Calculated properties

compound & symmetry & method & remark & E$_f$ [eV/atom] \\
\hline
SrCa$_3$Pd$_4$Cu$_2$Ge$_6$ & Cm, no. 8 & r²SCAN+D3(BJ) & doubtful: it includes the strain energy of another functional's geometry & -0.6 \\